Computed values

LAK on r2SCAN geometries run on amorphous oxide of In and Zn in the atomic ratio 2:1, In atom (neighbours O at 2.08, 2.14, 2.15, 2.16, 2.19 and 2.54 Å; nearest metal In at 3.07 Å; 5.44 Å from the defect) at an O vacancy (charge +1; the missing O was bonded to 4 In; nearest metals In at 2.0 Å, In at 2.3 Å, In at 2.4 Å, In at 2.8 Å and Zn at 3.7 Å) (remark: not checked against measurements; a learned potential made the glass; the structure isn't a minimum in HSE06; it may ionize in a larger cell; the isotropic part lacks core polarization; this form is never the stable one in HSE06) finished: ¹¹⁵In hyperfine tensor average (A_xx + A_yy + A_zz)/3 = 49.5 MHz, principal ¹¹⁵In hyperfine coupling constant of least magnitude = 47.5 MHz, middle eigenvalue of the In-115 hyperfine matrix (ordered by magnitude) = 47.6 MHz, largest-magnitude principal value of the ¹¹⁵In hyperfine tensor = 53.4 MHz
optB88-vdW//rev-vdW-DF2 run on Mo(OH)Cl4* → MoCl4* + OH* on Mo(110) (remark: the same calculation in rev-vdW-DF2 missed its lab check) finished: barrier height from the adsorbed reactant to the transition state = 0.28 eV
r2SCAN run on wurtzite AlN in P63mc, Zr migration by the vacancy mechanism, path: the lowest for long-range travel, on Al's site, paired with a vacancy of Al, charge -2 (remark: a rival form or path lies close; not checked against measurements) finished: migration volume ΔV_m = ∂E_m/∂P = 2.8 Å^3, strain derivative of the migration barrier for biaxial strain in the (001) plane (tensile positive) = 93 meV/%, minimum strain derivative of the migration barrier over orientations, uniaxial stress along [100] (tensile strain positive) = 20 meV/%, (∂E_m/∂ε)_max over orientations, uniaxial stress along [100], tension positive = 43 meV/%
LDA run on orthorhombic Pca2₁ Hf0.5Zr0.5O2, (001) film at +2% biaxial strain, one quasi-random Hf16Zr16O64 cell, uniform polarization reversal with the polar and spacer layers swapping roles (remark: the same calculation in r2SCAN+rVV10 missed its lab check; real films switch at far lower fields) finished: E_c (intrinsic, max. path slope, forward) = 37.1 MV/cm, intrinsic E_c from the steepest slope of the path (backward) = 34.2 MV/cm
binary-encounter-Bethe (BEB) theory on Hartree-Fock orbitals with an ωB97M-V threshold run on gaseous BMeEt, name: ethyl(methyl)boron (remark: not checked against measurements) finished: electron-impact total ionization cross section (TICS) at 8 eV = 0.171 Å², electron-impact total ionization cross section (TICS) at 10 eV = 0.525 Å², electron-impact total ionization cross section (TICS) at 12 eV = 0.819 Å², electron-impact total ionization cross section (TICS) at 15 eV = 1.59 Å², electron-impact total ionization cross section (TICS) at 20 eV = 4.00 Å², electron-impact total ionization cross section (TICS) at 30 eV = 7.46 Å²
LAK on r2SCAN geometries run on reduced-density amorphous InGaZnO4 (ρ = 5.24 g cm⁻³), O atom (bonded to 2 In, 1 Ga and 1 Zn; 3.41 Å from the defect) at interstitial H (charge +1; as a hydroxyl; nearest metals Ga at 2.4 Å, Zn at 2.5 Å, In at 2.9 Å, Zn at 2.9 Å and Zn at 3.0 Å) (remark: such values missed their lab check; a learned potential made the glass; includes a lasting rearrangement of the glass) finished: electric quadrupole coupling constant C_Q of the O-17 nucleus = 1.95 MHz
HSE06 run on Si dangling bond (backed by two Si and one O) with P in place of the Si near the interface of La-doped HfO2/SiO2 on Si(001), 0.4 Å into the Si from interface 4, the lower (001) face of Si against SiO2 (remark: one site in one model; shallow levels aren't counted) finished: Fermi-level-independent charge state within the band gap of Si = 0.00 e
r2SCAN+rVV10//rev-vdW-DF2 run on the reaction CCCH2CH(O)O* → CCCH2CHO* + O* on W(110) (remark: not checked against measurements) finished: ΔE of reaction with adsorbates at infinite separation = -0.93 eV